Computed values

MACE-MPA-0 (machine-learned potential) gives NiCoCaSi₂ in P4₂/mmc an elastic constant C44 of 62.59 GPa, a Hill-averaged Poisson ratio of 0.256, a longitudinal sound speed in the polycrystalline material of 6.114 km/s, a transverse wave speed cT in a polycrystalline solid of 3.503 km/s and a Debye temperature from elastic constants of 467.3 K.

SG4 predicts that TaAg₂LiSe₄ in I-4 has a directionally averaged hole effective mass (harmonic mean) of 0.791 m0.

MS-PBEl predicts that WTa₂B₆ in R-3m has a cell volume per atom of 9 Å3/atom.

HSE06 predicts that ZnCdCs₄Ge₂ in C2/m ((001) plane strained biaxially by +3%) has a theoretical minimum vertical band gap of 0.774 eV.

HSE06 gives In₂AlCu₃Pt₆ in C2/m a theoretical bandgap energy of 0.0 eV.

rev-vdW-DF2 gives PtSn₃S₈ in P-3m1 a theoretical minimum vertical band gap of 1.460 eV.

r2SCAN predicts that Ni₃CoSiGe in P3m1 (pressurized to 9 GPa) has a unit-cell edge length a of 3.862 Å, a c lattice constant of 4.910 Å, a ρ_calc of 8.792 g/cc, a mean NN distance of 2.296 Å, a shortest Co–X distance (X in the first shell) of 2.414 Å and a distance from Co to its farthest first-shell neighbor of 2.598 Å.

r2SCAN predicts that Rh₆CrLa in P4/mmm has an elastic constant C33 of 244.7 GPa, an elastic constant C44 of 75.17 GPa, a Hill-averaged Poisson ratio of 0.313, a longitudinal sound speed in the polycrystalline material of 5.148 km/s, a transverse wave speed cT in a polycrystalline solid of 2.687 km/s and a Debye temperature from elastic constants of 360.5 K.